Task: estimate the LDA result for a 2D slab of SnHgSe2 in R3m (2-layer-thick film) (remark: doubtful).
Answer: E_vac − EF 4.41 eV

Task: estimate the SOGGA result for the (100) Co3Ag2Al surface in C2/m (8.1 Å thin film).
Answer: E_vac − EF 4.29 eV